Calculated properties

Compound  Case  Functional  Remark  Result
isolated Cs⁰–Pb⁰ atom pair  spin treatment: unrestricted, state: lowest found  scalar-relativistic Hartree-Fock  unlike r2SCAN's  2M_S at R = 0.7 Å 5; 2M_S at R = 0.9 Å 3; 2M_S at R = 1 Å 3
isolated Li⁰–Cs⁰ atom pair  spin treatment: unrestricted, state: lowest found  scalar-relativistic CCSD(T)  unlike r2SCAN's  2M_S at R = 1 Å 0.00; 2M_S at R = 1.1 Å 0.00; 2M_S at R = 1.2 Å 0.00; 2M_S at R = 1.3 Å 0.00; 2M_S at R = 1.4 Å 0.00; 2M_S at R = 1.5 Å 0.00
isolated Sc⁰–Ta⁰ atom pair  spin treatment: unrestricted, state: lowest found  scalar-relativistic ωB97M-V  unlike r2SCAN's  2M_S at R = 1.3 Å 2; 2M_S at R = 1.4 Å 2; 2M_S at R = 1.5 Å 2; 2M_S at R = 1.6 Å 2
isolated Cu⁰–Ba⁰ atom pair  spin treatment: unrestricted, state: lowest found  scalar-relativistic PBE0  unlike r2SCAN's  2M_S at R = 0.7 Å 1